## HfSnS4 [P-3m1], 2 + 2 superlattice
r²SCAN+D3(BJ) results
remark: doubtful
mean lattice thermal conductivity at 300 K: 9.906 W/(m K)
lattice thermal conductivity across the c axis at 300 K: 14.36 W/(m K)
lattice thermal conductivity along the c axis at 300 K: 1.002 W/(m K)
mean lattice thermal conductivity at 300 K with a single isotope of each element: 10.08 W/(m K)

## In₂Pb₂O₅ [P4/mmm, No. 123]
HSE results
formation energy: -1.08 eV per atom

## Au₂SrGe₂ [I4/mmm, No. 139]
GGA-PBEsol results
resistivity from phonons at 300 K (in the basal plane): 18.06 μΩ cm
resistivity from phonons at 300 K (along c): 43.34 μΩ cm
electron-phonon coupling constant λ: 0.771
electrons' mean free path at 300 K: 5.557 nm

## Li4SrAs2 [R-3m], on the lattice of Li4SrP2
GGA-PBEsol results
mean distance to the nearest neighbour: 2.594 Å
mean distance from the As site to its 7 nearest neighbours: 2.590 Å

## Pb₅SnPt₆ [R32, No. 155], -0.75% biaxial strain in the (0001) plane
PET-MAD-S 1.6 (machine-learned potential) results
lowest optical phonon at the zone centre (negative if imaginary): 56.21 cm⁻¹

## Cd₄Te₃O [P-43m, No. 215]
r²SCAN results
density of states within about 0.4 eV of the Fermi level: 0.297 states/eV per atom
energy of mixing from CdTe and CdO in the F-43m structure: 121.9 meV/atom

## Al₃In₃Sb₂As₄ [P3m1, No. 156], -2% biaxial strain in the (11-20) plane
GGA-PBEsol results
remark: doubtful: the gap is so narrow that the bands may be crossed or inverted
computed band gap: 0.14 eV

## TiNb₃Ta₄ [P4/mmm, No. 123]
r²SCAN+rVV10 results
remark: doubtful: it includes the strain energy of another functional's geometry
formation energy: 0.03 eV per atom